Computed values

PBEsol predicts that the (110) surface of Sc5RhPd4 (space group P4/mmm) (9.2 Å film) has a surface energy of 1.4 J/m2.
r²SCAN+SOC predicts that the (10-11) surface of Au2Sn3 (space group R-3c) (8.8 Å film) (remark: doubtful: it includes the strain energy of another functional's geometry) has a surface energy of 0.5 J/m2.
MS2 gives the FeMg2BaH8(10-10) surface (space group P-3m1, trigonal) (7.8-Å-thick slab) (remark: doubtful: it includes the strain energy of another functional's geometry) a surface energy of 0.5 J/m2.
PBEsol predicts that the Nb3TiC2P2(11-20) surface (space group P3m1, trigonal) (8.1-Å-thick slab) has a surface energy of 2.8 J/m2.
PET-MAD-S 1.6 (machine-learned potential) gives the Cu9Ag(100) surface (space group C2/m, monoclinic) (12.1-Å-thick slab) a surface energy of 1.8 J/m2.
AM05 gives the (11-20) surface of CaCoNi2Ga4 (space group R-3m) (10.0 Å film) (remark: doubtful: it includes the strain energy of another functional's geometry) a surface energy of 1.4 J/m2.
PET-OMat-S (machine-learned potential) predicts that the Ru6TaTi5(001) surface (space group Immm, orthorhombic) (13.0-Å-thick slab) has a surface energy of 2.4 J/m2.
PBEsol predicts that the AlAg3(100) surface (space group C2/m, monoclinic) (10.0-Å-thick slab) has a surface energy of 1.2 J/m2.